| crystal | space group | case | method | computed band gap E_g [eV] |
|---|---|---|---|---|
| Ca2PtAuP2 | P-6m2 | +4.5% biaxial strain in the (001) plane | hybrid DFT (HSE06) | 0.00 |
| ordered CaSn0.5Ge0.5S2 | P2/m, monoclinic | - | GW (G0W0 from HSE06) | 2.04 |
| IrSr2H5 | I4mm, tetragonal | [001] axis strained uniaxially by +2.4% | DFT (r2SCAN) | 0.84 |
| ordered YAl0.5Ga0.5WO6 | P-3, trigonal | - | DD-r2SCANH | 5.65 |